Calculated properties

(111)-oriented TiN terminated by a full monolayer of NH instead of the next plane of nitrogen, reaction N-H* + Ru(dmbd)(CO)3 → N-Ru(CO)3(dmbd·H)* (Ru(dmbd)(CO)3 = tricarbonyl(2,3-dimethylbutadiene)ruthenium), simulation cell cross-section 0.93 nm²
functional: optB88-vdW//r²SCAN+rVV10
remark: not checked against measurements; the path was followed in a higher electronic state
reaction energy (from the separated reactants to the adsorbed products, with the surface annealed): 0.48 eV

(2×1)-reconstructed Si(100) with each dimer capped by one OH and one H (OH groups all on the same side of the row), reaction Si-H* + RuCp2 → Si-Ru(C5H5)* + CpH (with further changes of bonds; RuCp2 = bis(cyclopentadienyl)ruthenium), simulation cell cross-section 1.18 nm²
functional: optB88-vdW//r²SCAN+rVV10
remark: not checked against measurements
reaction energy (from the separated reactants to the separated products, with the surface annealed): 0.34 eV

Ge(100)-(2×1):H with one H per dimer atom, reaction Ge-H* + SiCl4 → Ge-Cl* + SiHCl3, simulation cell cross-section 1.28 nm²
functional: HSE06-D3(BJ)//r²SCAN+rVV10
remark: not checked against measurements
reaction energy (from the separated reactants to the adsorbed products): -0.37 eV
reaction energy (from the separated reactants to the separated products): 0.01 eV
desorption energy of the gaseous product: 0.38 eV

bare Cu(111), reaction RuO4 → RuO3* + O* at a full inhibitor layer of isopropanol (bound by iPrOH → C3H7O* + ½ H2; 3.4 per nm²), less one molecule per cell,, 1.48 nm² cell
functional: rev-vdW-DF2//r²SCAN+rVV10
remark: not checked against measurements
reaction energy (from the separated reactants to the adsorbed products): -2.37 eV

amorphous MoO₃ with 4.1 OH/nm² (model of the native oxide on Mo), reaction O-[C4H12NSi]* + HfCl4 → O-HfCl3* + [C4H12NSi]Cl at a full inhibitor layer of bis(dimethylamino)dimethylsilane (bound by SiMe2(NMe2)2 + H* → SiC4H12N* + C2H7N; 2.0 per nm²), less one molecule per cell,, simulation cell cross-section 1.46 nm²
functional: optB88-vdW//r²SCAN+rVV10
remark: not checked against measurements; a surface atom is drawn up, over an unknown barrier; one patch of a glass that a learned potential made; the reference layer relaxed to a lower form
reaction energy (from the separated reactants to the adsorbed products): -0.89 eV
reaction energy (from the separated reactants to the separated products): -0.15 eV

H-covered Si₀.₅Ge₀.₅(100)-(2×1) in which both atoms of every dimer carry one H each, reaction Ge-H* + HfCp(NMe2)3 → Ge-Hf(C5H5)(NMe2)2* + HNMe2 (HfCp(NMe2)3 = (cyclopentadienyl)tris(dimethylamido)hafnium), simulation cell cross-section 1.22 nm²
functional: rev-vdW-DF2//r²SCAN+rVV10
remark: not checked against measurements; one random arrangement of the alloy
reaction energy (from the separated reactants to the adsorbed products): -0.87 eV
reaction energy (from the separated reactants to the separated products): -0.46 eV
desorption energy of the gaseous product: 0.41 eV

amorphous InGaZnO4 with 6.9 OH per nm², reaction Hf(NEtMe)4 → Hf(NEtMe)3* + NEtMe* (Hf(NEtMe)4 = tetrakis(ethylmethylamido)hafnium), 2.33 nm² cell
functional: optB88-vdW//r²SCAN+rVV10
remark: not checked against measurements; one patch of a glass that a learned potential made; the slab has a lower form
reaction energy (from the separated reactants to the adsorbed products): -1.77 eV

clean (110) facet of Mo, reaction [C6H13S]* + MoO2Cl2 → Cl* + [C6H13S]MoO2Cl* at a full inhibitor layer of hexanethiol (bound by HexSH → C6H13S* + ½ H2; 5.9 per nm²), simulation cell cross-section 1.54 nm²
functional: r²SCAN+rVV10
remark: not checked against measurements; other bonds change too
reaction energy (from the separated reactants to the adsorbed products): -2.77 eV
reaction energy (from the separated reactants to the separated products): 1.10 eV

model Ru native oxide: disordered RuO₂ overlayer on Ru(0001), 3.8 OH per nm², reaction HfCp(OMe)3 → Hf(C5H5)(OMe)2* + OMe* (HfCp(OMe)3 = (cyclopentadienyl)trimethoxohafnium), simulation cell cross-section 1.57 nm²
functional: r²SCAN+rVV10
remark: not checked against measurements; one patch of a glass that a learned potential made
reaction energy (from the separated reactants to the adsorbed products, with the surface annealed): -1.55 eV

bare W(110), reaction SiH3(NSi2H6) → SiH2(NSi2H6)* + H* at a full inhibitor layer of aniline (bound by aniline → C6H6N* + ½ H2; 2.7 per nm²), less one molecule per cell,, 1.48 nm² cell
functional: optB88-vdW//r²SCAN+rVV10
remark: not checked against measurements
reaction energy (from the separated reactants to the adsorbed products): -3.73 eV

OH-covered m-HfO₂(1̄11) (terminal hydroxyls: 2.3 nm⁻², bridging hydroxyls: 2.3 nm⁻²), reaction [C4H9S]* + MoO2Cl2 → Cl* + [C4H9S]MoO2Cl at a full inhibitor layer of butanethiol (bound by BuSH + OH* → C4H9S* + H2O; 3.8 per nm²), simulation cell cross-section 1.31 nm²
functional: HSE06-D3(BJ)//r²SCAN+rVV10
remark: not checked against measurements
reaction energy (from the separated reactants to the separated products): 0.46 eV

α-cristobalite SiO2(101) with 4.9 Si-H per nm², reaction Si-H* + Hf(NEtMe)4 → Si-NEtMe* + HfH(NEtMe)3 (Hf(NEtMe)4 = tetrakis(ethylmethylamido)hafnium), 1.63 nm² cell
functional: ωB97M-V//r²SCAN+rVV10
remark: not checked against measurements
reaction energy (from the separated reactants to the adsorbed products): -0.42 eV
reaction energy (from the separated reactants to the separated products): 0.04 eV
desorption energy of the gaseous product: 0.46 eV

clean (0001) facet of Co, reaction C2H5O* + H2O → EtOH + OH* at a full inhibitor layer of ethanol (bound by EtOH → C2H5O* + ½ H2; 5.4 per nm²), simulation cell cross-section 1.47 nm²
functional: r²SCAN+rVV10
remark: this method missed its lab check on layers' densities and losses
reaction energy (from the separated reactants to the adsorbed products): 0.01 eV
reaction energy (from the separated reactants to the separated products): 0.45 eV
desorption energy of the gaseous product: 0.44 eV

bare cubic TaN(100), distorted, reaction C4H12NSi* → CH3* + C3H9NSi* at a full inhibitor layer of bis(dimethylamino)dimethylsilane (bound by SiMe2(NMe2)2 → SiC4H12N* + C2H6N*; 1.3 per nm²), simulation cell cross-section 1.54 nm²
functional: rev-vdW-DF2//r²SCAN+rVV10
remark: r2SCAN+rVV10 missed its lab check on layers' densities and losses; a structure isn't fully relaxed; its electronic state is in doubt; the ideal slab's distortion is peculiar to this cell; the products may lie far above their lowest places
reaction energy (to the adsorbed products): 0.48 eV

wurtzite-structure (B4) CoO(0001) with 5.7 bridging OH per nm², standing in for the native oxide of cobalt, reaction RuCpEt(CO)2 → Ru(C5H5)Et(CO)* + CO (RuCpEt(CO)2 = dicarbonyl(cyclopentadienyl)(ethyl)ruthenium), simulation cell cross-section 1.40 nm²
functional: HSE06-D3(BJ)//r²SCAN+rVV10
remark: not checked against measurements
reaction energy (from the separated reactants to the adsorbed products): 0.81 eV

Ru(0001)-(2×2)-O (0.25 ML, hcp sites), reaction Hf(NMe2)4 → C8H23HfN4* + H* (by C-H scission, on the surface's metal atoms; Hf(NMe2)4 = tetrakis(dimethylamido)hafnium) at a full inhibitor layer of aniline (bound by aniline → C6H6N* + ½ H2; 4.0 per nm²), simulation cell cross-section 1.76 nm²
functional: optB88-vdW//r²SCAN+rVV10
remark: not checked against measurements; a product has no bond to the surface, and might desorb
reaction energy (from the separated reactants to the adsorbed products): 0.10 eV